Simulation summary

With LC-ωPBE-D3(BJ)/SMD//B3LYP-D4, we obtain for the solution-phase reaction SiH₂F(GeH₃) + H₂O → SiH₂F(OH) + GeH₄ (solvent: water) (undissociated molecules at 1 mol/L in pure water, no explicit solvent) (remark: checked against only a few measurements) a Gibbs energy of reaction at 25 °C of -95.5 kJ/mol. With ωB97M-V/SMD//B3LYP-D4, we obtain for the aqueous reaction H2O + Al(OH)2(OAl(OH)2(H2O))(H2O) → Al(OH)3(H2O) + Al(OH)3(H2O) (undissociated molecules at 1 mol/L in pure water, no explicit solvent) (remark: checked against only a few measurements) a Gibbs energy of reaction at 25 °C of 35.4 kJ/mol and an electronic energy of reaction of 63.4 kJ/mol. With DLPNO-CCSD(T)/CBS//B3LYP-D4 plus ωB97M-V/SMD solvation, we obtain for the aqueous reaction HF + SiHCl(SiH3)2 → HCl + SiHF(SiH3)2 (undissociated molecules at 1 mol/L in pure water, no explicit solvent) (remark: checked against only a few measurements; the continuum hydrates HF too weakly) a Gibbs energy of reaction at 25 °C of -13.3 kJ/mol. Calculations on the solution-phase reaction Si(OH)₂(CH₃)(NHSiH₃) + HF → SiF(OH)₂(CH₃) + SiH₃(NH₂) (solvent: water) (undissociated molecules at 1 mol/L in pure water, no explicit solvent) with ωB97M-V/SMD//B3LYP-D4 (remark: checked against only a few measurements; the continuum hydrates HF too weakly) yield a Gibbs energy of reaction at 25 °C of -77.1 kJ/mol and an electronic energy of reaction of -72.3 kJ/mol.